Computed values

| Crystal | Case | Method | Remark | Energy change from the isolated neutral site and gaseous HF to the final state [eV] |
|---|---|---|---|---|
| regular near-interface Si–Si bond in SiO2/Si0.5Ge0.5(001) (Si0.5Ge0.5 pseudomorphic to Si) | 1.6 Å into the Si0.5Ge0.5 from interface 1, total charge 0, reaction: Si-Si + HF → Si-F + H-Si | HISS | one path at one site in one model; the products have a lower arrangement; not checked against measurements | 0.11 |
| an O vacancy near the interface of GeO2 on Ge(001) | 0.6 Å into the amorphous GeO2 from interface 1, total charge 0, reaction: Ge-Ge + HF → Ge-F + H-Ge | RPBE | one path at one site in one model; the bonds that change differ from those named; may include a change elsewhere in the stack; the products have a lower arrangement; not checked against measurements | -0.34 |